DFT results

hybrid DFT (HSE06) predicts that the hafnium–magnesium complex (HfGa–MgGa) in β-gallium sesquioxide (C2/m, no. 12) (charge +1, spin 1/2, on the Ga site with 6 O at a mean 2.00 Å and the Ga site with 6 O at a mean 2.00 Å, about C1 symmetry, nucleus: Ga with 4 O at 1.81 to 1.92 Å, 1.92 Å from the atom with the most spin) has a ⁶⁹Ga quadrupolar coupling constant CQ of 34.2 MHz, an asymmetry parameter of the electric-field-gradient (EFG) tensor of 0.24, a Voronoi spin population of the atom of -0.005 electrons, an integrated s spin density inside the atomic PAW sphere of -0.004 electrons, a spin-up minus spin-down p occupation in the atom's PAW sphere of -0.010 electrons and a d-orbital spin population in the atom's PAW sphere of 0.005 electrons.